- 4H-SiC (P63mc), Fe on Si's site, 4H polytype, hexagonal (h) Si site, charge -1, 5 unpaired electrons: DFT-r2SCAN distance from Fe to C (the 4 nearest C) 2.00 Å, stretching force constant between Fe and C (the 4 nearest C) 8.4 eV/Å²
- C (Fd-3m), interstitial Fe, charge +1, 1 unpaired electron: DFT-PBEsol (remark: from a small supercell, whose images affect the defect strongly) distance from Fe to C (the nearest C) 1.74 Å, stretching force constant between Fe and C (the nearest C) 26.6 eV/Å², distance from Fe to C (the 2nd to 3rd nearest C) 1.75 Å, stretching force constant between Fe and C (the 2nd to 3rd nearest C) 24.1 eV/Å², distance from Fe to C (the 4th nearest C) 1.83 Å, stretching force constant between Fe and C (the 4th nearest C) 18.6 eV/Å²